Computed values

compound & system & functional & remark & Fermi contact term for ⁶⁹Ga [MHz] & axial hyperfine coupling constant b of ⁶⁹Ga (with A∥ = a + 2b) [MHz] \\
\hline
wurtzite GaN & B_Ga defect, charge +1, spin 1/2, about C3v symmetry, nucleus: Ga with 4 N at 1.95 Å, 4.35 Å from the atom with the most spin, mean of 6 alike & HSE06 hybrid DFT & the isotropic part lacks core polarization & -5.71 & 0.79 \\